Calculated properties

tetragonal ZrCs2Br5Cl (I4mm) / r²SCAN+rVV10 / Cs 5p electron count per atom (filled states): 6.0 / centroid of the occupied Cs 5p PDOS (E_VBM = 0): -6.50 eV / Zr 4d electron count per atom (filled states): 2.5 / Br 4p electron count per atom (filled states): 5.5 / centroid of the occupied Br 4p PDOS (E_VBM = 0): -1.32 eV / Cl 3p electron count per atom (filled states): 5.5
NaAgTiCl6 (P312) / r²SCAN+rVV10 / Ag 4d electron count per atom (filled states): 9.9 / centroid of the occupied Ag 4d PDOS (E_VBM = 0): -1.68 eV / Ti 3d electron count per atom (filled states): 2.4 / Cl 3p electron count per atom (filled states): 5.5 / centroid of the occupied Cl 3p PDOS (E_VBM = 0): -2.84 eV
tetragonal Ca2Ag4Zn3In intermetallic (P-4m2) / DFT (r2SCAN) / Ag 4d electron count per atom (filled states): 9.9 / centre of gravity of the occupied Ag 4d states with respect to the Fermi energy: -5.21 eV / Zn 3d electron count per atom (filled states): 10 / centre of gravity of the occupied Zn 3d states with respect to the Fermi energy: -7.56 eV / In 5s electron count per atom (filled states): 1.6 / centre of gravity of the occupied In 5s states with respect to the Fermi energy: -5.54 eV
tetragonal MoZn2Al intermetallic (P4/mmm) / DFT (r2SCAN) / Mo 4d electron count per atom (filled states): 6.1 / centre of gravity of the occupied Mo 4d states with respect to the Fermi energy: -2.57 eV / Zn 3d electron count per atom (filled states): 9.9 / centre of gravity of the occupied Zn 3d states with respect to the Fermi energy: -7.98 eV / Al 3p electron count per atom (filled states): 2.7 / centre of gravity of the occupied Al 3p states with respect to the Fermi energy: -4.39 eV
tetragonal neodymium antimonide (P4/mmm) / r²SCAN+rVV10 / Nd 5d electron count per atom (filled states): 2.2 / centre of gravity of the occupied Nd 5d states with respect to the Fermi energy: -2.28 eV / Sb 5s electron count per atom (filled states): 1.6 / centre of gravity of the occupied Sb 5s states with respect to the Fermi energy: -9.41 eV / Sb 5p electron count per atom (filled states): 3.6 / centre of gravity of the occupied Sb 5p states with respect to the Fermi energy: -2.68 eV
NH4Sb(PO4)F·H2O (P-1) / r²SCAN+rVV10 / Sb 5p electron count per atom (filled states): 1.4 / centroid of the occupied Sb 5p PDOS (E_VBM = 0): -4.28 eV / P 3p electron count per atom (filled states): 1.1 / centroid of the occupied P 3p PDOS (E_VBM = 0): -5.72 eV / O 2p electron count per atom (filled states): 5.0 / centroid of the occupied O 2p PDOS (E_VBM = 0): -3.73 eV
orthorhombic yttrium iron cobalt boride (YFe2Co2B) (Cmm2) / DFT (r2SCAN) / B 2p electron count per atom (filled states): 2.8 / centre of gravity of the occupied B 2p states with respect to the Fermi energy: -3.84 eV
tetragonal La4Rh2Au intermetallic (I-42d) / DFT (r2SCAN) / La 5d electron count per atom (filled states): 2.1 / centre of gravity of the occupied La 5d states with respect to the Fermi energy: -2.07 eV / La 4f electron count per atom (filled states): 0.2 / centre of gravity of the occupied La 4f states with respect to the Fermi energy: -2.03 eV / Rh 4d electron count per atom (filled states): 8.3 / centre of gravity of the occupied Rh 4d states with respect to the Fermi energy: -2.57 eV